{"compound": "MgTaIr₂", "space_group": "P4/mmm, tetragonal", "system": "neutral missing Ta atom, simulation box of 32 atoms", "method": "DFT-PBEsol", "electronic density of states near the Fermi level (within about 0.4 eV) [states/eV per atom]": 0.432}
{"compound": "RuCo₂PtAl₄", "space_group": "Cmmm, orthorhombic", "method": "DFT-r2SCAN", "electronic density of states near the Fermi level (within about 0.4 eV) [states/eV per atom]": 0.326}
{"compound": "Ba₂Ti₂O₅", "space_group": "P4/mmm, tetragonal", "system": "neutral missing Ba atom (8-fold site), simulation box of 36 atoms", "method": "SCAN+rVV10", "electronic density of states near the Fermi level (within about 0.4 eV) [states/eV per atom]": 0.380}
{"compound": "Sr₁₉LaPd₈In₄", "space_group": "Cm, monoclinic", "method": "DFT-HSE06", "electronic density of states near the Fermi level (within about 0.4 eV) [states/eV per atom]": 0.451}
{"compound": "B20 PtAl", "system": "Mn-for-Pt substitution, 3.12% Mn-doped", "method": "DFT-r2SCAN", "electronic density of states near the Fermi level (within about 0.4 eV) [states/eV per atom]": 0.163, "near-EF spin polarization [%]": -10.47, "maximum site-projected spin moment [Bohr magnetons]": 3.982}
{"compound": "H-phase Ti₂AlN", "system": "Sb-for-Ti substitution, site fraction 1/16", "method": "OFR2", "electronic density of states near the Fermi level (within about 0.4 eV) [states/eV per atom]": 0.449}
{"compound": "Pt₂Cu₅", "space_group": "C2/c, monoclinic", "method": "HSE03", "electronic density of states near the Fermi level (within about 0.4 eV) [states/eV per atom]": 0.263}
{"compound": "K₃WS₄", "space_group": "I4̄3m, cubic", "method": "optB88-vdW", "electronic density of states near the Fermi level (within about 0.4 eV) [states/eV per atom]": 0.528}